Computed values

| crystal | method | remark | result |
|---|---|---|---|
| amorphous zirconium yttrium oxynitride (Y/(Zr+Y) = 0.36, N/(N+O) = 0.2) | r2SCAN | a learned potential made the glass | total dielectric constant (electronic + ionic) 23.6 |
| amorphous Hf₀.₅Y₀.₃₉Si₀.₁₁O₁.₈ | r2SCAN | a learned potential made the glass | total dielectric constant (electronic + ionic) 17.0 |
| amorphous Y70Al11Zr10Hf9 oxide | r2SCAN with HSE06's shift | a learned potential made the glass | theoretical Tauc bandgap Eg 5.46 eV; real part of the refractive index at 633 nm 1.993 |
| amorphous silicon boron oxynitride (B/(Si+B) = 0.2, N/(N+O) = 0.29) | r2SCAN with HSE06's shift | a learned potential made the glass | theoretical Tauc bandgap Eg 4.96 eV; real part of the refractive index at 633 nm 1.614 |
| amorphous Al83La17 oxide | r2SCAN with HSE06's shift | a learned potential made the glass | real part of the refractive index at 633 nm 1.762 |
| amorphous Si57N20H16O7 at 2.303 g/cm³ | r2SCAN with HSE06's shift | a learned potential made the glass; this method failed a lab check: refractive index | real part of the refractive index at 633 nm 3.016 |
| amorphous silicon calcium oxynitride (Ca/(Si+Ca) = 0.22, N/(N+O) = 0.62) | r2SCAN with HSE06's shift | a learned potential made the glass | theoretical Tauc bandgap Eg 4.87 eV; real part of the refractive index at 633 nm 1.891 |
| amorphous Ti₀.₅Nb₀.₄W₀.₁O₂.₃ | r2SCAN+rVV10 | a learned potential made the glass | mass per unit volume 4.512 g/cm³; Young's modulus E 96.0 GPa; mean cation coordination number 5.61; mean bond length 1.944 Å; formation energy per atom (E_form) -2.97 eV per atom |
| amorphous As₀.₄₃Se₀.₅₇ | r2SCAN with HSE06's shift | a learned potential made the glass | real part of the refractive index at 1550 nm 2.896 |
| amorphous Ta₀.₄₇Bi₀.₁₉Hf₀.₁₈Ti₀.₁₆O₂.₁₄ | r2SCAN with HSE06's shift | a learned potential made the glass | theoretical Tauc bandgap Eg 4.23 eV; real part of the refractive index at 633 nm 2.187 |
| amorphous Ge₀.₃₄As₀.₃Te₀.₃₆ | r2SCAN with HSE06's shift | a learned potential made the glass | real part of the refractive index at 1550 nm 4.349 |
| amorphous Ge₀.₂₇Sb₀.₄S₀.₃₃ | r2SCAN with HSE06's shift | a learned potential made the glass; this method failed a lab check: Tauc gap, between like materials | theoretical Tauc bandgap Eg 0.396 eV |
| amorphous Ga₀.₂₃Ge₀.₀₇Te₀.₁₄Se₀.₅₆ | r2SCAN+rVV10 | a learned potential made the glass | mass per unit volume 4.755 g/cm³; Young's modulus E 23.5 GPa; mean coordination 2.81; mean bond length 2.458 Å; formation energy per atom (E_form) -0.349 eV per atom |
| amorphous Ge₀.₁₁₅As₀.₂₄Te₀.₆₄₅ | HSE06 | a learned potential made the glass | theoretical bandgap energy with band tails omitted 1.30 eV |
| amorphous Al₀.₃₉Ta₀.₃₆Ti₀.₂₅O₁.₉₈ | r2SCAN | a learned potential made the glass | total dielectric constant (electronic + ionic) 15.0 |
| amorphous Ge₀.₂₁As₀.₂₁Te₀.₀₉Se₀.₄₉ | r2SCAN+rVV10 | a learned potential made the glass | mass per unit volume 4.482 g/cm³; Young's modulus E 17.5 GPa; mean coordination 2.63; mean bond length 2.442 Å; formation energy per atom (E_form) -0.100 eV per atom |
| amorphous Hf50Zr29Y21 oxide | r2SCAN+rVV10 | a learned potential made the glass | mass per unit volume 7.379 g/cm³; Young's modulus E 140 GPa; mean cation coordination number 6.41; mean bond length 2.155 Å; formation energy per atom (E_form) -3.75 eV per atom |
| amorphous As₀.₂₆Se₀.₄₃S₀.₃₁ | r2SCAN+rVV10 | a learned potential made the glass | mass per unit volume 3.706 g/cm³; Young's modulus E 13.5 GPa; mean coordination 2.26; mean bond length 2.327 Å; formation energy per atom (E_form) 0.00850 eV per atom |
| amorphous Sn₀.₅₄Zn₀.₂₅Ge₀.₁₆In₀.₀₅O₁.₇₂ | r2SCAN | a learned potential made the glass | total dielectric constant (electronic + ionic) 13.7 |
| amorphous Sn₀.₇₈Al₀.₂₂O₁.₈₉ | r2SCAN+rVV10 | a learned potential made the glass | mass per unit volume 5.982 g/cm³; Young's modulus E 127 GPa; mean cation coordination number 5.63; mean bond length 2.021 Å; formation energy per atom (E_form) -2.01 eV per atom |
| amorphous Ga₀.₅Hf₀.₃₁Al₀.₁₉O₁.₆₆ | r2SCAN | a learned potential made the glass | total dielectric constant (electronic + ionic) 12.9 |
| amorphous As18Se68.9S13.1 | r2SCAN+D3 | a learned potential made the glass | formation energy per atom (ΔEf) 0.0460 eV per atom |
| amorphous Ti39Hf31Si30 oxide | r2SCAN+rVV10 | a learned potential made the glass | mass per unit volume 5.072 g/cm³; Young's modulus E 102 GPa; mean cation coordination number 5.25; mean bond length 1.921 Å; formation energy per atom (E_form) -3.30 eV per atom |
| amorphous Si₀.₄₃Te₀.₅₇O₂ | r2SCAN | a learned potential made the glass | total dielectric constant (electronic + ionic) 15.3 |
| amorphous In91Sn9 oxide | r2SCAN+rVV10 | a learned potential made the glass | mass per unit volume 6.894 g/cm³; Young's modulus E 114 GPa; mean cation coordination number 5.66; mean bond length 2.152 Å; formation energy per atom (E_form) -1.78 eV per atom |
| amorphous Al₀.₇₆Ti₀.₁₆Hf₀.₀₈O₁.₆₂ | r2SCAN with HSE06's shift | a learned potential made the glass | theoretical Tauc bandgap Eg 4.41 eV; real part of the refractive index at 633 nm 1.850 |
| amorphous Ge₀.₂₉Sb₀.₁₉Te₀.₅₂ | r2SCAN | a learned potential made the glass | total dielectric constant (electronic + ionic) 36.2 |
| amorphous Si₀.₃₈Y₀.₃₄Al₀.₂₈O₁.₆₉ | r2SCAN with HSE06's shift | a learned potential made the glass | theoretical Tauc bandgap Eg 6.44 eV; real part of the refractive index at 633 nm 1.717 |
| amorphous Sn65Zn18Hf17 oxide | r2SCAN+rVV10 | a learned potential made the glass | mass per unit volume 6.939 g/cm³; Young's modulus E 129 GPa; mean cation coordination number 5.68; mean bond length 2.065 Å; formation energy per atom (E_form) -2.07 eV per atom |
| amorphous Hf₀.₉₅Ti₀.₀₅Ox | r2SCAN+rVV10 | a learned potential made the glass | mass per unit volume 9.252 g/cm³; Young's modulus E 145 GPa; mean cation coordination number 6.36; mean bond length 2.102 Å; formation energy per atom (E_form) -3.70 eV per atom |
| amorphous Sn₀.₁₁Ge₀.₀₆Sb₀.₀₆Te₀.₇₇ | r2SCAN+rVV10 | a learned potential made the glass | mass per unit volume 5.800 g/cm³; Young's modulus E 23.5 GPa; mean coordination 2.68; mean bond length 2.876 Å; formation energy per atom (E_form) 0.0189 eV per atom |
| amorphous Ta75Ti25 oxide | r2SCAN with HSE06's shift | a learned potential made the glass | theoretical Tauc bandgap Eg 4.36 eV; real part of the refractive index at 633 nm 2.172 |